{"compound": "Cr2SnF8", "space_group": "P-1", "method": "DFT (r2SCAN)", "K0 [GPa]": 24}
{"compound": "spinel CuNi2S4", "method": "DFT (r2SCAN)", "computed band-gap energy [eV]": 0.0}
{"compound": "Li2H4TeO6", "space_group": "C2/c", "method": "r2SCAN+D4", "mean atomic volume [Å^3/atom]": 8}
{"compound": "Sr3Ga3Ge2SbO14", "space_group": "P321, no. 150", "method": "G0W0 with spin-orbit coupling", "computed band-gap energy [eV]": 5.9}
{"compound": "Ba4MnO6", "space_group": "I4/mmm", "method": "DFT (r2SCAN)", "maximum magnetic moment on an individual atom [μ_B]": 2.47, "μ_0M_s [T]": 0.00, "min(E_non-FM) − EFM [meV per magnetic atom]": -48}
{"compound": "W2Te2SeS", "space_group": "P-1", "method": "r2SCAN+rVV10", "computed band-gap energy [eV]": 0.0}
{"compound": "Ti4Si2C3", "space_group": "P-3m1, no. 164", "method": "DFT (r2SCAN)", "mean atomic volume [Å^3/atom]": 12}
{"compound": "Sc2C (discandium carbide)", "space_group": "R-3m, no. 166", "method": "DFT (r2SCAN)", "calculated density [g/cm³]": 3.18, "energy relative to competing phases [meV/atom]": -80, "energy of cohesion [eV/atom]": 5.80, "Fermi-level density of states [per eV per atom]": 0.54}